DFT results

the reaction SiCH3* + H* → CH4* + Si* on Ni-terminated δ-Ni2Si(100) (axes b < a < c) / rev-vdW-DF2 (remark: not checked against measurements; the surface itself rearranges) / reaction energy with each species adsorbed separately 0.12 eV
5-cation-layer free-standing (112̄0) slab of hexagonal wurtzite ZnO (P63mc), unpassivated / LDA on r2SCAN+rVV10 geometries (remark: not checked against measurements) / γ_surf (mean of both faces) 1.22 J/m^2 / E_rel (ref. bulk WZ, P63mc) 444.2 meV per cation / magnitude of the vacuum-level step across the film 0.00 eV
baddeleyite (O₂Zr), Si_Zr, charge -1, spin 1/2, about C1 symmetry, nucleus: Zr with 7 O at 2.04 to 2.28 Å, 3.46 Å from the atom with the most spin / r2SCAN on HSE06 geometries (remark: the isotropic part lacks core polarization; in a test radical the isotropic part was over 25% off the all-electron value) / axial hyperfine parameter b of ⁹¹Zr (defined by A∥ = a + 2b) -1.09 MHz
polar orthorhombic (Pca21) HfO2 with Ce on 6.25% of the cation sites, (001) film at +3% biaxial strain, one quasi-random Hf30Ce2O64 cell / r2SCAN+rVV10 / calculated density 9.851 g cm⁻³ / effective phonon frequency of the polar modes 266 cm^-1
single Ag atom on freestanding graphene with an alternating N/O-substituted divacancy of 4 rim atoms, saddle-point geometry for through-sheet diffusion / r2SCAN+rVV10 / atom–sheet distance, measured from the sheet's mid-plane 0.00 Å / QB(Ag) 0.63 e / Ag magnetic moment (Hirshfeld) 0.00 Bohr magnetons / total magnetization 0 Bohr magnetons / shortest Ag–N interatomic distance 2.00 Å / shortest Ag–O interatomic distance 2.25 Å
Zr(OiPr)4 adsorbed on α-cristobalite SiO2(101) with 4.9 single silanols per nm², coverage 0.61 per nm², reacted: ZrC12H29O4 (with H from the surface, on O) / RPBE-D3//r2SCAN+rVV10 (remark: the same calculation in r2SCAN+rVV10 missed its lab check; counts from the monomer, though the vapour can be largely dimers; other products may be lower) / reactive adsorption energy from the gas (negative if exothermic) -1.68 eV
single gas-phase pair of neutral Cl and Nb atoms, lowest-energy spin-unrestricted solution found / scalar-relativistic CCSD(T) (remark: less sure, as one determinant describes the pair poorly; unlike r2SCAN's) / net unpaired electron count at an internuclear distance of 1.6 Å 2 / net unpaired electron count at an internuclear distance of 1.8 Å 2
aqueous cleavage of the Si-O bond of Si(CH2SiH3)(OH)2-OSiH3 (a cluster model of a low-k film or a silane's monolayer) by water, microsolvated by 3 additional waters, in pure water, associative channel / PBE0-D3(BJ)/SMD//B3LYP-D4 (remark: this method missed its lab check; in ωB97M-V/SMD it lies below a neighboring minimum, so is no barrier from that side) / free energy of activation from the separated reactants to the first transition state at 25 °C (Si–O bond formation with 2 hydrogen transfers) 92.1 kJ/mol / free energy of the second transition state (Si–O bond breaking and hydrogen transfer) with respect to the isolated reactants at 25 °C 93.2 kJ/mol
the gas-phase dissociative electron attachment e⁻ + Hthd → thd⁻ + H, parent molecule: 2,2,6,6-tetramethyl-3,5-heptanedione (enol), thd: the neutral radical of the 2,2,6,6-tetramethyl-3,5-heptanedionato ligand / B2GP-PLYP-D3(BJ)//ωB97X-D3(BJ) (remark: not checked against measurements) / 0 K thermochemical threshold energy 1.27 eV
SiZr (Cmcm), atomic site-swapping disorder, LRO parameter 0.75, ordered = 1, random = 0, no phonons, orientation-averaged / r2SCAN + Kubo-Greenwood on PBEsol geometries (remark: not checked against measurements; the lattice partly rebuilt itself on relaxing; a cell changed shape, which a film might not allow) / residual electrical resistivity 184 micro-ohm cm
an isolated pair of neutral Ge and Pb atoms, lowest electronic state found, relative to the separate atoms / scalar-relativistic Hartree-Fock (remark: not checked against measurements) / pair interaction energy at an interatomic distance of 0.35 Å 9071.0 eV / pair interaction energy at an interatomic distance of 0.4 Å 6261.7 eV / pair interaction energy at an interatomic distance of 0.45 Å 4433.4 eV / pair interaction energy at an interatomic distance of 0.5 Å 3165.5 eV / pair interaction energy at an interatomic distance of 0.6 Å 1679.0 eV / pair interaction energy at an interatomic distance of 0.7 Å 963.1 eV
gaseous IrI(CO)2, name: dicarbonyliodoiridium / ωB97M-V//ωB97X-D3(BJ) / RMS radius of the excess-electron orbital in the relaxed anion 2.1 Å
perovskite BaTiO₃ with 2 Ti replaced by Hf in a supercell of 8 formula units, one fully relaxed SQS supercell, Cm symmetry, apc ≤ bpc ≤ cpc / r2SCAN+rVV10 (remark: not checked against measurements; the cell is polar, so this may be a frozen ferroelectric's response; includes local shifts around the defects) / P_ion (formal charges) 20.2 μC cm⁻²
β-Si3N4 (P63/m), O on N's site next to Si on N's site, charge -2, on the N site with 3 Si at 1.73 to 1.74 Å / r2SCAN (remark: such values missed their lab check) / initial-state chemical shift of the nitrogen 1s binding energy, referenced to the perfect lattice, for the atom with the higher value of 2 distinct kinds lying 4.0 Å from the centre of the defect -0.85 eV
Si_Ru in Ru(0001)/a-SiO₂/Ru(0001) (O excess of 1.1 nm⁻²), in the interfacial atomic layer of the electrode at interface 1, 1 O and 9 Ru nearest neighbours, areal density 10.5×10¹³ cm⁻² / r2SCAN (remark: one site in one model) / shortest bond length of the Si atom, to Ru 2.47 Å / silicon Bader charge 0.28 e
amorphous indium zinc oxide with an atomic In:Zn ratio of 1:5, Zn atom (bonded to 4 O; 3.88 Å from the defect) at an O vacancy (charge 0; the missing O was bonded to 1 In and 3 Zn; nearest metals Zn at 1.6 Å, Zn at 1.7 Å, In at 2.2 Å, Zn at 2.6 Å and Zn at 3.1 Å) / r2SCAN (remark: not checked against measurements; a learned potential made the glass; with the core hole its sign may differ) / initial-state Zn 1s core-level binding energy shift relative to the Zn average in the defect-free film -0.13 eV / Zn 1s binding energy shift in the initial-state approximation, relative to the same atom without the defect -0.04 eV
splitting of C₂H₅* into co-products CH₃* and CH₂* on the (111) face of rhodium / harmonic transition-state theory on RPBE//rev-vdW-DF2 / log10 of the forward rate coefficient in s⁻¹ at 200 °C 1.0 / log10 of the forward rate coefficient in s⁻¹ at 300 °C 3.1 / log10 of the forward rate coefficient in s⁻¹ at 400 °C 4.5 / 300 °C reverse rate constant per site at unit coverages, log10(k/s⁻¹) 5.7
m-HfO₂ (011) slab in vacuum (P21/c, 8 cation layers), with 1 × (3 O → 2 N) substitution on each surface per 37 Å² cell / HSE06 on r2SCAN+rVV10 geometries (remark: not checked against measurements) / γ_surf (mean of both faces, relative to the crystal and free NH3 and H2O at 0 K) 3.60 J/m^2 / energy above the monoclinic bulk (space group P21/c), with NH₃ and H₂O referenced to the free molecules at 0 K 1047.5 meV per cation / reaction energy per 3 O replaced by 2 N in the bare film, consuming NH₃ and releasing H₂O (negative if favorable) 4.635 eV / magnitude of the vacuum-level step across the film 0.00 eV / ionisation energy minus that of the adsorbate-free film (taken from the bulk valence band edge, mean of both sides) -0.46 eV
fragmentation of adsorbed CHCHCH into C₂H₂ and CH adspecies on Si-terminated NiSi₂(111) / harmonic transition-state theory on RPBE//rev-vdW-DF2 / log10 of the forward rate coefficient in s⁻¹ at 200 °C -12.8 / log10 of the forward rate coefficient in s⁻¹ at 300 °C -8.3 / log10 of the forward rate coefficient in s⁻¹ at 400 °C -5.1 / 300 °C reverse rate constant per site at unit coverages, log10(k/s⁻¹) 2.2
Mo(N(CH3)2)2 adsorbed on Mo/N-terminated β-Mo2N(001) / RPBE//rev-vdW-DF2 (remark: the same calculation in rev-vdW-DF2 missed its lab check) / E_f (vs. Mo(s), CH₄(g), NH₃(g), H₂(g)) 4.81 eV
single gas-phase pair of neutral Se and Sb atoms, most stable electronic state found, plus sign indicates excess positive charge on the Sb side / scalar-relativistic r2SCAN / net electric dipole at a pair distance of 2.2 Å 1.35 D
one La interstitial in organosilicate glass (SiCOH) with one CH3 per Si, electron chemical potential at midgap / HSE06 on r2SCAN geometries (remark: not checked against measurements; the glass is a bond-switching model; a higher charge may be more stable) / lowest-energy charge state 1 e
the gas-phase dissociation GaMe2(CH2Ph) → GaMe(CH2Ph) + CH3 / ωB97M-V//ωB97X-D3(BJ) (remark: not checked against measurements) / dissociation energy at 0 K 3.20 eV
amorphous phase of In-Ga-Zn-O with 1:3:6 cation stoichiometry, Zn atom (bonded to 4 O; 3.96 Å from the defect) at an O vacancy (charge +2; the missing O was bonded to 1 In, 2 Ga and 1 Zn; nearest metals Zn at 2.3 Å, In at 2.6 Å, Ga at 2.8 Å, Ga at 2.9 Å and Ga at 3.1 Å) / r2SCAN (remark: such values missed their lab check; a learned potential made the glass; the sign means little, as η is near 1) / ⁶⁷Zn C_Q -20.0 MHz / asymmetry parameter η of the electric field gradient tensor 0.94